Calculated properties

## TiRu3Al2 (Cmmm), (010) surface, 19.0 Å film
r2SCAN+rVV10 results
work function: 4.80 eV

## Ta5MoN6 (P-6), neutral Mo-on-Ta antisite (site 3 of 4), 36-atom cell
BLYP results
density of states within about 0.4 eV of the Fermi level: 0.346 states/eV per atom

## InGa₄As₂Sb₃ (Cm), neutral antimony monovacancy (next to 4 Ga), 30-atom cell, from the pure elements
hybrid DFT (HSE06) results
remark: doubtful: it includes the strain energy of another functional's geometry
defect formation energy: 3.64 eV

## Ag₃TeS₃F (R3m)
DFT-PBEsol results
median energy of the optical transitions: 4.145 eV

## ThSi2-type yttrium disilicide (I4₁/amd), substitutional manganese impurity at the yttrium site, 1 in 10
DFT (r2SCAN) results
density of states within about 0.4 eV of the Fermi level: 0.422 states/eV per atom
spin polarisation near the Fermi level: -3.28 %
net spin moment of the cell: 4.052 μB
largest spin moment on one atom: 3.821 μB

## La₂ScTiO₆ (P2₁/c)
DFT-PBEsol results
energy of formation: -3.44 eV per atom

## Ti₅Ge(010) slab (Cmmm), 12.7 Å film
DFT-PBEsol results
density of states within about 0.2 eV of the Fermi level: 1.610 states/eV per atom

## TiSn₃S₆Te₂ (P3m1), neutral sulfur monovacancy (site 5 of 6), 36-atom cell, from the pure elements
DFT (LDA) results
remark: doubtful: it includes the strain energy of another functional's geometry
defect formation energy: 1.62 eV

## Au₃Ag₂In₂ (P-1)
DFT-PBEsol results
remark: doubtful: it relaxed to a cell whose proportions differ from the given one's by over 8%
elastic Debye temperature: 148.3 K

## Hf₅PtZn₄(101) slab (P4/mmm), 6.5 Å film
DFT (r2SCAN) results
density of states within about 0.2 eV of the Fermi level: 0.776 states/eV per atom

## Co₂Ag₃Cu(11-20) slab (P3m1), 4.0 Å film
HSE12s results
remark: doubtful: it includes the strain energy of another functional's geometry
surface energy: 0.90 J/m²

## CaMgRu₂O₆ (P312)
DFT (r2SCAN) results
remark: not the ground state; doubtful
volume: 12.1 Å³ per atom

## TiNb(110) slab (P4/mmm), 7.2 Å film
SOGGA results
work function: 4.79 eV

## NbMoSe₄, sheet
rMS-RPBEl results
density of states within about 0.4 eV of the Fermi level: 0.523 states/eV per atom

## Hf₂PtS₄Se₂ (P3m1), neutral selenium antisite on the sulfur site (site 1 of 4), 36-atom cell, from the pure elements
vdW-DF2 results
remark: doubtful: it includes the strain energy of another functional's geometry
defect formation energy: 0.90 eV

## Fe₂IrRh₆(100) slab (C2/m), 12.4 Å film
optB88-vdW results
remark: doubtful: it includes the strain energy of another functional's geometry
surface energy: 2.47 J/m²